Simulation summary

According to r²SCAN, the (11-20) surface of Cd2Zn2S3Te [P3m1] (10.1 Å film) (remark: doubtful: it includes the strain energy of another functional's geometry) has a specific surface energy of 0.16 J m⁻².